First-principles data

According to DFT (r2SCAN), the (1 0 1) facet of HfTa5Nb6 intermetallic in Immm has a surface energy of 2.40 J/m2. According to DFT (r2SCAN), the (210) surface of orthorhombic Ba2SiO4 in Pnma has a surface energy of 0.81 J/m2. At the DFT (r2SCAN) level, the (0 4 1) facet of Th3In2C (thorium indium carbide) in Cmmm shows a surface energy of 1.02 J/m2. At the r²SCAN+D4 level, a (01-18)-oriented Ge3Te4 surface in R-3m shows a surface energy of 0.29 J/m2. At the DFT (r2SCAN) level, the (20-21) surface of Fe6Si2B in P-62m shows a surface energy of 2.26 J/m2. According to r²SCAN+rVV10, the (110) surface of Pd5Ge in C2/m has a surface energy of 1.75 J/m2. According to DFT (r2SCAN), the (2 2 1) facet of Co5Ni3 intermetallic in Cmmm has a surface energy of 2.27 J/m2. According to DFT (r2SCAN), the (2 0 1) facet of sodium dititanate (Na2Ti2O5) in C2/m has a surface energy of 0.59 J/m2.